{"compound": "a-InGaZnO (In:Ga:Zn = 1:3:6)", "system": "O atom (bonded to 1 In, 1 Ga and 2 Zn; 3.38 Å from the defect) at interstitial H (charge +1; as a hydroxyl; nearest metals Ga at 2.4 Å, In at 2.6 Å, In at 2.6 Å, Zn at 2.7 Å and Zn at 2.9 Å)", "method": "HSE06 on r2SCAN geometries", "remark": "such values missed their lab check; a learned potential made the glass; the sign means little, as η is near 1", "¹⁷O quadrupolar coupling constant C_Q [MHz]": -3.63}
{"compound": "gas-phase dissociation GeH2(SMe2) → GeH2 + Me2S", "method": "r2SCAN-D4//ωB97X-D3(BJ)", "remark": "not checked against measurements", "0 K bond dissociation energy [eV]": 1.16}
{"compound": "the gas-phase reaction Si(NMe2)3(OSiH3) → Si(NMe2)2(OSiH3) + NMe2", "method": "PBE0-D3(BJ)", "length of the Si-N bond to the dissociating ligand before dissociation [Å]": 1.712, "Wiberg-Mayer bond order to the leaving group (total)": 0.82, "relaxed force constant of the breaking bond [N/m]": 431, "QTAIM charge of the leaving ligand in the reactant [e]": -0.78, "vertical bond dissociation energy, electronic energy only [kJ mol⁻¹]": 422}
{"compound": "cleavage of the Si–Ge bond by aqueous F⁻ in the Si(GeH3)2F-GeH3 cluster model of SiGe", "system": "plus 3 explicit H2O, etchant conc. 1 M, proceeding associatively", "method": "LC-ωPBE-D3(BJ)/SMD//B3LYP-D4", "remark": "this method missed its lab check; no saddle was found, so a constrained structure stands in for it; in ωB97M-V/SMD it lies below a neighboring minimum, so is no barrier from that side", "ΔG_TS1 relative to the sum of the isolated reactants (Si–F bond making, T = 25 °C) [kJ mol⁻¹]": 34.9, "Gibbs energy ΔG of transition state 3 (silicon–oxygen bond formation) at 25 °C with respect to the reactants at infinite separation [kJ mol⁻¹]": 72.9}